Simulation summary

With DFT (LDA), we obtain for Ta2WMoSe8 in P3m1 (+1.5% uniaxial strain along [11-20], other dimensions held) a DOS within ~0.4 eV of EF of 0.358 states/eV per atom.

Calculations on Nb₄CN₃ in P3m1 with MS2 yield a DOS within ~0.4 eV of EF of 0.407 states/eV per atom.

Calculations on ordered WSe₁.₂₅Te₀.₇₅ in P3m1 (in the Pt₄Se₅Te₃ lattice) with rev-vdW-DF2 yield a DOS within ~0.4 eV of EF of 1.042 states/eV per atom.

Calculations on ZrTi₆N₇ in C2/m with DFT-r2SCAN yield a DOS within ~0.4 eV of EF of 0.404 states/eV per atom.

Calculations on Ga₃B₃N₅As in P3m1 with rev-vdW-DF2 (remark: doubtful) yield a DOS within ~0.4 eV of EF of 0.111 states/eV per atom.

With GFN1-xTB (tight binding), we obtain for TaSi3C4 in P3m1 a DOS within ~0.4 eV of EF of 0.308 states/eV per atom.

With r²SCAN+rVV10, we obtain for InCuO in Pma2 a DOS within ~0.4 eV of EF of 0.165 states/eV per atom.

With DFT-PBE, we obtain for Co₄NiSi₁₀ in I4/m (-2.25% (001) biaxial strain, out-of-plane dimension fixed) a DOS within ~0.4 eV of EF of 0.267 states/eV per atom.

Calculations on BaPb3 in R-3m (-2.25% biaxial strain in the (0001) plane) with DFT-PBE yield a DOS within ~0.4 eV of EF of 0.495 states/eV per atom.

Calculations on NbMo₃S₈ in P-6m2 (-1.5% (0001) biaxial strain) with PBE+D3(BJ) yield a DOS within ~0.4 eV of EF of 0.189 states/eV per atom, an energy difference ΔE with respect to the unstrained lattice of 7.474 meV per atom and an average of the two in-plane principal stresses (tension taken as positive) of -4.392 GPa.

With PBE+D3(BJ), we obtain for WMo₂ReS₈ in Cm ([010] axis strained uniaxially by -3%) a DOS within ~0.4 eV of EF of 0.212 states/eV per atom, an energy difference ΔE with respect to the unstrained lattice of 10.20 meV per atom and a σ_uniaxial (tensile > 0) of -6.562 GPa.

With DFT-r2SCAN, we obtain for ordered Ta₀.₅Nb₀.₅P in Pmm2 (Pmm2 ordered phase, 25% dissimilar pairs) a DOS within ~0.4 eV of EF of 0.189 states/eV per atom.